DFT results

## amorphous InGaZnO4 of low density (5.53 g/cm³), Zn atom (bonded to 4 O; 3.71 Å from the defect) at interstitial H (charge +1; as a hydroxyl; nearest metals Ga at 2.4 Å, Ga at 2.6 Å, Zn at 2.6 Å, Zn at 2.9 Å and Ga at 3.0 Å)
HSE06 on r2SCAN geometries results
remark: such values missed their lab check; a learned potential made the glass; the sign means little, as η is near 1
quadrupole coupling C_Q of ⁶⁷Zn: -35.9 MHz